Calculated properties

formula & system & theory & (-/+) thermodynamic transition level above the valence band edge [eV] & (-/+) thermodynamic transition level below the conduction band edge [eV] \\
\hline
HT-clinoenstatite magnesium metasilicate & Al on the Mg site, site 4e at 0 0.1 0.25 & hybrid DFT (HSE06) & 5.78 & 0.80 \\